According to SevenNet-l3i5 (machine-learned potential), ordered Rb0.75Na0.25O3 in I-42m has a mean atomic volume of 18.6 Å3/atom.
At the PET-OMat-S (machine-learned potential) level, ordered AlAs0.25P0.75 in P63mc shows a mean atomic volume of 21.5 Å3/atom.
According to PBE, Sn3PbTe4 in Pm-3m has a mean atomic volume of 33.6 Å3/atom.
At the SevenNet-0+D3(BJ) (machine-learned potential) level, InGa2As3 in Imm2 shows a mean atomic volume of 24.6 Å3/atom.